Calculated properties

orthorhombic Mg8Au3Sn2 in Cmmm, No. 65 by r²SCAN => mean net atomic charge of Mg from Bader analysis 1.53 e, mean net atomic charge of Au from Bader analysis -2.32 e, mean net atomic charge of Sn from Bader analysis -2.63 e
tetragonal Cu4Au3Al4 in I4/mmm, No. 139 by r²SCAN => mean net atomic charge of Cu from Bader analysis -0.52 e, mean net atomic charge of Au from Bader analysis -1.70 e, mean net atomic charge of Al from Bader analysis 1.80 e
ScCu3Ga2 in P63/mmc by r²SCAN => mean net atomic charge of Sc from Bader analysis 1.58 e, mean net atomic charge of Cu from Bader analysis -0.50 e, mean net atomic charge of Ga from Bader analysis -0.04 e
trigonal Sr2NiCu3Si2 in P3m1, No. 156 by r²SCAN => mean net atomic charge of Sr from Bader analysis 1.35 e, mean net atomic charge of Ni from Bader analysis -0.62 e, mean net atomic charge of Cu from Bader analysis -0.42 e, mean net atomic charge of Si from Bader analysis -0.40 e
cubic Ba3Ni4Ga4 in I-43m, No. 217 by r²SCAN => mean net atomic charge of Ba from Bader analysis 1.10 e, mean net atomic charge of Ni from Bader analysis -0.48 e, mean net atomic charge of Ga from Bader analysis -0.35 e
monoclinic Tl2Ag2ThS4 in C2/m, No. 12 by r²SCAN+rVV10 => mean net atomic charge of Tl from Bader analysis 0.62 e, mean net atomic charge of Ag from Bader analysis 0.31 e, mean net atomic charge of Th from Bader analysis 2.32 e, mean net atomic charge of S from Bader analysis -1.04 e
ScBe3As3 in R-3 by r²SCAN => mean net atomic charge of Sc from Bader analysis 1.69 e, mean net atomic charge of Be from Bader analysis 1.58 e, mean net atomic charge of As from Bader analysis -2.14 e
rhombohedral Zr2AgZn16 in R3m, No. 160 by r²SCAN => mean net atomic charge of Zr from Bader analysis 1.46 e, mean net atomic charge of Ag from Bader analysis -0.48 e, mean net atomic charge of Zn from Bader analysis -0.15 e